Calculated properties

Within r2SCAN, Al7GaS2Se3Te3 (Pm, No. 6) (remark: doubtful: it includes the strain energy of another functional's geometry) is found to have an excess enthalpy over a mechanical mixture of Pm Ga8Te3Se3S2 and Pm Al8Te3Se3S2 of -5.960 meV/atom.
Al2Ga6S2Se3Te3 (Pm, No. 6) was studied in r2SCAN (remark: doubtful: it includes the strain energy of another functional's geometry), where its excess enthalpy over a mechanical mixture of Pm Ga8Te3Se3S2 and Pm Al8Te3Se3S2 equals 1.721 meV/atom.